Calculated properties

Task: estimate the HSE06 hybrid DFT result for a (110)-oriented tetragonal Fe4Rh5Zn surface (P4/mmm) (8.4 Å thick film).
Answer: calculated E_gap 0.00 eV

Task: estimate the vdW-DF3-opt2 result for a (001)-oriented orthorhombic Br4Cu2KLi surface (I222) (12.5 Å thick film).
Answer: calculated E_gap 2.15 eV

Task: estimate the HISS result for monoclinic Cu7Pd3 (C2/m).
Answer: calculated E_gap 0.00 eV

Q: What does HLE17 give for monoclinic As6Mo2NbTa (Cm)?
A: The calculated E_gap is 0.00 eV.

Task: estimate the HSE06 hybrid DFT result for a (100)-oriented tetragonal Al2InP2Sb surface (I-4m2) (8.2 Å thick film).
Answer: calculated E_gap 1.43 eV

Q: What does HSE06 hybrid DFT give for the (100) surface of ScMnRuSi2 (I-4m2) (3.9 Å film)?
A: The calculated E_gap is 0.00 eV.

Task: estimate the mBEEF result for PdNi3 (P4/mmm).
Answer: calculated E_gap 0.00 eV

Task: estimate the HSE06 hybrid DFT result for rhombohedral CdSe2Te2Zn3 (R3m).
Answer: calculated E_gap 1.46 eV

Task: estimate the DFT-LDA result for RbScO2 (I-42d).
Answer: calculated E_gap 3.36 eV

Q: What does r2SCAN+rVV10 give for the (11-20) surface of LaNiCu2 (R3m) (8.2 Å film)?
A: The calculated E_gap is 0.00 eV.

Q: What does HSE06 hybrid DFT give for a two-dimensional (2D) nanosheet of monoclinic S2SnTe2W (Cm) (3-layer)?
A: The calculated E_gap is 0.00 eV.

Q: What does BEEF-vdW give for a (001)-oriented tetragonal AlCo2Cu2 surface (I4/mmm) (7.1 Å thick film)?
A: The calculated E_gap is 0.00 eV.

Task: estimate the DFT-LDA result for monoclinic Ge2O4SnZn (Pm).
Answer: calculated E_gap 0.25 eV

Task: estimate the HSE06 hybrid DFT result for hexagonal Pd2SbZr (P63/mmc).
Answer: calculated E_gap 0.00 eV

Q: What does LAK give for Pb2Ge5Se5Te2 (Imm2)?
A: The calculated E_gap is 0.55 eV.

Q: What does r2SCAN meta-GGA give for a (110)-oriented tetragonal In3PtSc4 surface (P4/mmm) (11.4 Å thick film)?
A: The calculated E_gap is 0.00 eV.